[DFT (PBEsol)] KLaHf₂O₆ in I4̄2m: formation energy = -3.3 eV/atom